Simulation summary

rev-vdW-DF2 predicts that the reaction Zr(CH3O)(MeCp)2* → Zr(CH3O)(MeCp)* + (MeCp)* on Si-terminated ZrSi2(021) (axes c < a < b) (remark: a much lower path may exist) has a Zr-C bond length in the transition state (breaking bond) of 2.61 Å, a ν_imag of the transition state (magnitude, slab frozen) of 37 cm⁻¹, a total net Bader charge of the adsorbed species in the TS geometry of -0.08 e and a zero-point energy contribution to the forward activation barrier of -0.10 eV.